Simulation summary

When a C atom (in C4H10N; bonded to 2 H, N and C; one of 2 alike) of reacted SiH2(NEt2)2 (split into C4H12NSi (on O) and C4H10N (on Si)) on dried amorphous SiO2, with strained, exposed Si and 1.4 free OH per nm² (coverage 0.69 per nm²) is calculated with r²SCAN on r²SCAN+rVV10 geometries (remark: one small patch, and a learned potential made the glass; the surface is metastable, as it has a lower form; other products may be lower), the Bader charge on C in the ground state is 0.37 e, the Bader charge of C with the core hole (hole charge included) is -0.72 e, the adsorbate's uptake of Bader electrons in response to core ionisation (overstates the charge transfer) is 0.10 and the initial-state C 1s CLS range over like atoms (max − min) is 0.13 eV.